Formula & Symmetry & System & Functional & Remark & Result \\
\hline
I substituting for one Ni atom at a depth of 4.3 Å in Al-terminated NiAl(100) & - & - & rev-vdW-DF2 & - & I height above the topmost atoms of the clean surface -3.94 Å; I displacement from the ideal lattice site 0.37 Å; distance between I and the closest Ni atom 2.56 Å; distance between I and the closest Al atom 2.79 Å; QTAIM charge of I -1.00 e; max. host atom displacement 0.65 Å \\
ZrO$_{2}$ (Pca2₁) doped with Ce at 12.5% of the cation sublattice & - & (111)-oriented film at 0% epitaxial strain, biaxial, one Zr$_{28}$Ce$_{4}$O$_{64}$ special quasirandom structure, uniform switching through the Pbcm phase, oxygen ions passing through the cation planes & r²SCAN+rVV10 & - & mean anion displacement between the two polarization states, relative to the cations 0.759 Å; average dynamical charge per anion along the switching path -2.03 e \\
AlI$_{3}$* + CuCl* → AlClI$_{3}$* + Cu* over the Al/Cu-terminated (101) face of theta-CuAl$_{2}$ & - & - & harmonic transition-state theory on rev-vdW-DF2 & this method missed its lab check on barriers; the path's real top is probably higher; only an estimate, as no saddle converged; further bonds break past the saddle & log10(k$_{f}$/s⁻¹) at 200 °C, per site at unit coverages 7.5; log10(k$_{f}$/s⁻¹) at 300 °C, per site at unit coverages 8.3; log10(k$_{f}$/s⁻¹) at 400 °C, per site at unit coverages 8.8; 300 °C reverse rate constant per site at unit coverages, log10(k/s⁻¹) 12.7 \\
α-cristobalite SiO$_{2}$(101) with OSiMe3 and OH coverages of 2.4 and 2.4 nm⁻² & - & Hf atom (in a molecule with no bond to the surface; bonded to 4 N) of intact adsorbed Hf(NEt2)4, at a coverage of 0.61/nm² & r²SCAN+rVV10 & one of several forms of this termination & minimum Hf–N bond length 2.04 Å; longest Hf–N bond 2.05 Å; perpendicular height above the outermost heavy atom of the adsorbate-free substrate 2.4 Å \\
wurtzite aluminum nitride & - & Al-site B neighboring a vacant Al site, charge -1, spin 1, about C1 symmetry, nucleus: B with 4 N at 1.59 to 1.66 Å, part of the defect, 1.59 Å from the atom with the most spin & r²SCAN on HSE06 geometries & - & boron-11 quadrupole coupling constant (QCC) -0.39 MHz; site spin magnetisation (Voronoi-cell integration) -0.016 electrons \\
5-atom Al cluster on TiN(111) terminated by a complete F layer at the positions of the next N layer & - & lowest-energy geometry found, no chemical reaction with the support & RPBE & the same calculation in r2SCAN+rVV10 missed its lab check; a larger cell may hold a lower, longer shape; rests on an intact structure that is metastable against reacting with the surface; an idealized termination & excess energy per atom relative to the bulk metal 1.48 eV; E$_{b}$/n relative to isolated gas-phase atoms (positive = bound) 1.68 eV; dissociation energy into adsorbed 3-atom and 2-atom clusters 2.62 eV \\
diamond-cubic germanium & #227 & substitutional C neighboring a F interstitial defect, at the measured lattice, charge -1, C2v symmetry, local vibrational mode: the highest of 3 & HSE06 & the cell may be too small & vibrational wavenumber in the harmonic approximation using a cell with 64 sites and a single k point 578 cm^-1 \\
ZrSSe (S-Zr-Se from the bottom) on ZrS$_{2}$ bilayer as its top layer slides from the AbC AcB into the AbC BaC stacking & - & anion positions in capital letters, lowest plane first, strained to remove the lattice mismatch & HSE06-D3(BJ) on r²SCAN+rVV10 geometries & not checked against measurements & change in the electrostatic potential offset (upper vacuum plateau minus lower) -22.0 mV; switchable out-of-plane polarization P_2D (half the absolute change in dipole per area) 0.097 pC/m \\
the reaction Rh(C2H4)2(acac)* → Rh(CH3C(O)CHC(CH2)O)(C2H4)2* + H* on Rh(111) precovered with 7.6 CO per nm² & - & 1.57 nm² cell, acac: acetylacetonate & optB88-vdW//rev-vdW-DF2 & the same calculation in rev-vdW-DF2 missed its lab check on clean surfaces' barriers & activation energy from the adsorbed reactant 0.70 eV; ΔE$_{a}$,app (covered − clean), with gas-phase reference states 0.79 eV \\
β-Si$_{3}$N$_{4}$(10$\bar{1}$0) (4.5 NH$_{2}$ nm⁻², 4.5 NH nm⁻²) covered with 3.0 nm⁻² of adsorbed HCl & - & lateral cell area of 1.32 nm² & r²SCAN+rVV10 & - & back-bond scission count per cell 0 \\
low-density a-InGaZnO$_{4}$ (ρ = 4.75 g/cm³) & - & In atom (neighbours O at 1.99, 2.15, 2.16 and 2.26 Å; H at 1.84 Å; nearest metal Ga at 3.01 Å; 1.84 Å from the defect) at an O vacancy holding one H (charge 0; as H on metal; the missing O was bonded to 2 In and 1 Zn; nearest metals In at 2.1 Å, Zn at 2.5 Å, In at 2.5 Å, Zn at 2.6 Å and Zn at 3.7 Å) & r²SCAN & a learned potential made the glass; this form is never the stable one in HSE06 & s-projected atomic spin population (PAW sphere) 0.004 electrons; atomic p spin population (PAW sphere) 0.004 electrons; local d spin magnetization in the PAW sphere 0.002 electrons \\
amorphous In-Zn oxide (In:Zn = 1:1) & - & Zn atom (bonded to 4 O; 3.69 Å from the defect) at interstitial H (charge -1; as H on metal; nearest metals Zn at 1.7 Å, Zn at 1.8 Å, Zn at 2.8 Å, Zn at 3.1 Å and In at 3.5 Å) & r²SCAN & not checked against measurements; a learned potential made the glass; usually not the lowest form at this charge; without the cell's charged background, about 0.2 eV higher per unit of positive charge; with the core hole its sign may differ & initial-state zinc 1s core-electron binding energy minus its mean value in the film without defects 0.00 eV; ΔE$_{B}$(Zn 1s, initial state) with respect to the same site in the defect-free cell 0.02 eV \\
a-In–Ga–Zn–O with cation ratio In:Ga:Zn = 1:4:1 & - & O atom (bonded to 2 Ga and 1 Zn; 3.10 Å from the defect) at an O vacancy (charge 0; the missing O was bonded to 2 Ga and 1 Zn; nearest metals Ga at 1.6 Å, Zn at 1.7 Å, Ga at 2.2 Å, Ga at 2.6 Å and In at 3.3 Å) & HSE06 on r²SCAN geometries & such values missed their lab check; a learned potential made the glass & ¹⁷O quadrupolar coupling constant C_Q 5.89 MHz \\
MFM capacitor at V = 0 (film: Pca21 Hf$_{0.5}$Zr$_{0.5}$O$_{2}$ (001), both electrodes: ZrB$_{2}$ (0001) with Zr termination) & - & 8 cation planes thick, ordered alloy, AlB2-type ZrB2 strained to fit the film, abrupt single-domain model, polarization counted from cubic fluorite, polarized from bottom to top, with one O moved from the film's outermost layer into the electrode at the bottom interface, one per 79 Å², neutral cell & LDA on r²SCAN+rVV10 geometries & the same calculation in r2SCAN+rVV10 missed its lab check; the film became distorted at an interface & O transfer energy from the film into the electrode 7.51 eV \\
diamond (Fd-3m) with In_C defects at a concentration of 2.8×10²¹ cm⁻³ (site fraction 1.56%) & - & neutral dopants in a periodic supercell, undoped r2SCAN lattice parameters, without SOC & r²SCAN & not checked against measurements; the valence band edge is ill-defined & calculated majority-channel In p gap-level centroid, E − E$_{VBM}$ 0.24 eV; calculated E$_{min}$ − E$_{VBM}$ of the majority-spin In p in-gap band -0.05 eV; calculated upper edge of the majority-spin indium p level in the band gap above the valence-band maximum 0.65 eV; degree of filling of the majority-spin indium p level in the forbidden gap 100 %; share on In of the majority-spin In p level in the gap 27 % \\
a single Co adatom on two layers of pseudomorphic Mo on Ru(0001) & - & - & r²SCAN+rVV10 & functionals disagree on its spin; the added element's arrangement is assumed & shortest distance to an Mo atom at the most stable adsorption site 2.43 Å; z$_{ad}$ − z$_{top}$(clean) at the lowest-energy site 1.81 Å; Bader charge at the most stable site -0.13 e; Hirshfeld spin moment (absolute value) of the adsorbed atom at its global-minimum adsorption site 2.04 μ_B \\
cubic yttria & - & Y-site Zr, Y site in a shell of 6 O, mean radius 2.28 Å, charge states 0 and -1 with net moments of 1 μB and 0 μB respectively, the -1 state being metastable & DD-r²SCAN & - & ΔQ in the one-dimensional configuration coordinate diagram (0/-1) 3.10 amu^½ Å; maximum atomic displacement between charge states 0 and -1 0.16 Å \\
reaction [Cr(NH$_{2}$OH)(H$_{2}$O)$_{5}$]³⁺ + NH$_{2}$OH ⇌ [Cr(NH$_{2}$OH)$_{2}$(H$_{2}$O)$_{4}$]³⁺ + H$_{2}$O in aqueous solution & - & ligand, in any protonation state: hydroxylamine & r²SCAN-D4/SMD//B3LYP-D4 with no outer waters & the same calculation in ωB97M-V/SMD missed its lab check; the method's mean absolute error on like measurements is 10.1 log units & log10 of the complex formation constant at 25 °C 8.3 \\
amorphous In-Ga-Zn oxide (In:Ga:Zn = 2:3:1) & - & O atom (bonded to 3 Ga; 2.92 Å from the defect) at interstitial H (charge +1; as a hydroxyl; nearest metals Ga at 2.3 Å, Ga at 2.5 Å, Ga at 2.5 Å, Ga at 2.9 Å and Zn at 3.0 Å) & r²SCAN & not checked against measurements; a learned potential made the glass; includes a lasting rearrangement of the glass; without the cell's charged background, about 0.2 eV higher per unit of positive charge; with the core hole its sign may differ & initial-state oxygen 1s core-electron binding energy minus its mean value in the film without defects 0.60 eV; ΔE$_{B}$(O 1s, initial state) with respect to the same site in the defect-free cell 0.37 eV \\
amorphous GeS$_{2}$ network & - & reaction S-S + HCl → S-Cl + H-S of one molecule with one S-S bond, arithmetic mean across 3 typical bonds & r²SCAN+rVV10 & this method missed its lab check on reaction energies; a learned potential made the glass; many such bonds gave no path & ΔE$_{rxn}$ (vs. free molecule + empty glass, negative = favourable) 0.50 eV \\
reaction Pt(CH3)3(Cp)* → Pt(CH2)(CH3)2(Cp)* + H* on Si-terminated PtSi(011) (axes b < a < c) precovered with 15.8 Si per nm² & - & simulation cell of 1.58 nm² in the surface plane & RPBE//rev-vdW-DF2 & the search may have missed a lower arrangement of the layer; the reactant is unbound in this method, so this means little & activation energy from the adsorbed reactant 1.75 eV \\
wurtzite ZnO & P63mc & N on O's site next to Na on Zn's site, charge +4, C1 symmetry, local vibrational mode: the 3rd highest of 5 found about its light atoms & r²SCAN & its lab check passed, but had no case like this; further local modes may be missing & mode frequency (harmonic) 839 cm^-1; localised-mode wavenumber in the harmonic approximation for ¹⁵N rather than ¹⁴N on the defect's N site 834 cm^-1 \\
amorphous indium-zinc oxide (1:2 In:Zn) & - & O atom (bonded to 2 In and 2 Zn; 2.85 Å from the defect) (the lower in coupling of 2 such) at an O vacancy with two H 4.1 and 4.2 Å away (charge 0; as two H on metals; the missing O was bonded to 4 In; the metals nearest to the vacant site are In at 2.3 Å, In at 2.6 Å, In at 2.6 Å, In at 2.8 Å and Zn at 3.0 Å) & r²SCAN & such values missed their lab check; a learned potential made the glass & ¹⁷O quadrupolar coupling constant C_Q 2.23 MHz; quadrupolar asymmetry parameter η$_{Q}$ 0.37 \\
monoclinic hafnia & #14 & O-site S neighboring a H interstitial defect, oxygen site having 3 hafnium neighbours, mean distance 2.08 Å, excess of spin-up over spin-down worth 1 μB at charge +2 and 0 μB at charge +1 & r²SCAN & it has rearranged away from the named sites; one charge is never the lowest (negative U); the host also self-traps holes; such energies were too low in their lab check & vertical optical transition energy for hole ionization at q = +2 1.94 eV \\
Si dangling bond back-bonded to three Si atoms near the HfO$_{2}$/Si(001) interface & - & 0.7 Å into the Si from interface 2, the lower (001) face of Si against HfO2, total charge -1, reaction: Si-H → bare Si + H in a nearby bond & r²SCAN & one path at one site in one model; the same calculation in HSE06 missed its lab check & energy of the transition state relative to the neutral passivated site alone and an electron at the conduction edge of Si 1.86 eV \\
cleavage of SiH$_{2}$(SiH$_{3}$)-H at the Si-H bond by HF$_{2}$⁻ in the presence of NH$_{4}$⁺ in aqueous solution, as a model of silicon & - & explicit solvation by 3 extra waters, 1 molar etchant in preassociated form, associative channel & ωB97M-V/SMD//B3LYP-D4 & this method missed its lab check & Gibbs free energy of the reactant complex relative to the separated reactants at 25 °C 33.4 kJ mol⁻¹; ΔG at 25 °C from the separated reactants to the first transition state (Si–F bond formation with hydrogen transfer) 73.9 kJ mol⁻¹; ΔG(separated reactants → intermediate adduct) at 25 °C 69.6 kJ mol⁻¹; ΔG‡ of TS2 (Si–H scission with H transfer, 25 °C) measured from the separated reactants 76.0 kJ mol⁻¹; product-complex free energy at 25 °C, referenced to the free reactants -52.9 kJ mol⁻¹ \\
amorphous In-Ga-Zn oxide (In:Ga:Zn = 3:1:1) & - & O atom (bonded to 3 In and 1 Zn; 2.51 Å from the defect) at interstitial H (charge -1; as H on metal; nearest metals In at 1.9 Å, In at 2.0 Å, Zn at 2.7 Å, Ga at 2.9 Å and In at 3.4 Å) & r²SCAN & not checked against measurements; a learned potential made the glass; usually not the lowest form at this charge; without the cell's charged background, about 0.2 eV higher per unit of positive charge; with the core hole its sign may differ & initial-state oxygen 1s core-electron binding energy minus its mean value in the film without defects -0.07 eV; ΔE$_{B}$(O 1s, initial state) with respect to the same site in the defect-free cell -0.32 eV \\
the aqueous oxidation of the Ge-H bond of GeH2(GeH3)-H (a cluster model of germanium) by H2O2 with HF & - & 3 further explicit waters, etchant at 1 mol/L, its parts already together, one-step oxidation & r²SCAN-D4/SMD//B3LYP-D4 & this method missed its lab check; the change with temperature is unreliable; B3LYP-D4 and ωB97M-V disagree, so the saddle may be misplaced; ωB97M-V's barriers for Ge and SiGe are far above those from measured etch rates & log10(k$_{Eyring}$/s⁻¹) per bond at 80 °C with 1 mol/L pre-associated etchant -1.0 \\
bilayer of α-In2Se3-type In2S3 (fourfold side down) on α-In2Se3-type In2S3 (fourfold side up) in AcBbA AbBcA stacking & - & strain: -2% biaxial, stacking order: bottom → top, anions: uppercase & HSE06-D3(BJ) on r²SCAN+rVV10 geometries & not checked against measurements; a layer's own planes slip at some shifts, so it may keep its form only by symmetry; sensitive to the layer spacing, which this method didn't relax & ΔE$_{stack}$ vs. AcBbA BcCaB 118.14 meV per unit cell \\
the aqueous cleavage of the Ge-O bond of Ge(GeH3)3-OH (a cluster model of germanium) by HF2⁻ & - & 3 further explicit waters, etchant at 1 mol/L, associative path & PBE0-D3(BJ)/SMD//B3LYP-D4 & this method missed its lab check & ΔG for forming the first intermediate, an adduct, from the separate reactants at 25 °C 46.8 kJ mol⁻¹; G(INT2, adduct) − G(separated reactants) at 25 °C 33.7 kJ mol⁻¹ \\
interstitial H in a non-crystalline In-Si-Zn mixed oxide (In:Si:Zn = 3:1:2 by moles of metal) & - & - & HISS & a learned potential made the glass; not checked against measurements; some of its traps are shallow in r2SCAN, and may ionise in a larger cell & standard deviation over samples of the +1/-1 transition level, between each charge's most stable site 0.19 eV \\
monoclinic ZrO2 & P21/c & C on O's site next to Sr on Zr's site, charge +1, spin 1/2, on the O site with 3 Zr at a mean 2.09 Å, about C1 symmetry, nucleus: O with 4 Zr at 2.13 to 2.28 Å, 3.09 Å from the atom with the most spin & HSE06 & this charge is never the stable one & principal component of A(¹⁷O) with the smallest absolute value -1.75 MHz; ¹⁷O HFC principal value A$_{ii}$ (second largest in magnitude) -1.81 MHz; ¹⁷O principal hyperfine coupling constant (largest in magnitude) -14.5 MHz; core contribution to the ¹⁷O Fermi contact term 3.29 MHz \\